Computed values

| compound | symmetry | case | theory | remark | highest zone-center phonon [cm-1] |
|---|---|---|---|---|---|
| ordered In0.5Ga0.5S | - | sheet, lattice fixed to that of InGaSe2 | GGA-PBE | without LO-TO splitting | 285 |
| TiSi2O6 | C222 | under 6 GPa | rigid-ion Morse (force field) | without LO-TO splitting | 1131 |
| CrNbC2 | R-3m | - | SevenNet-0 (machine-learned potential) | without LO-TO splitting | 659 |
| HfSSe | P3m1 | - | PBE+D3(BJ) | without LO-TO splitting | 304 |